{"formula": "monoclinic Cu2PtRuO5", "sg": "P2/m", "xc": "DFT (r2SCAN)", "average volume per atom [Å³ per atom]": 11.3}
{"formula": "SrGa2BiAs", "sg": "P2/m", "xc": "r²SCAN+rVV10", "net magnetization [μB per atom]": 0.00}